r2SCAN+rVV10 run on alpha-cristobalite SiO₂ (101) surface carrying 4.9 × 10¹⁴ single silanols/cm², band of the symmetric Mo-Cl stretch of Cl bonded to Mo (mixed with the Mo-S stretch of SH bonded to Mo; one mode per cell) at the reacting site after the step O-MoCl4* + H2S → O-MoCl3(SH)* + HCl (earlier: MoCl5 binds at O-H and loses Cl as HCl), 1.6 nm² surface cell (remark: the product may have lower forms) finished: mean bond distance of the stretching bonds = 2.267 Å, interatomic force constant along the bond axis, from the Cartesian Hessian = 12.9 eV/Å², portion of the band attributable to the stated motion = 62 %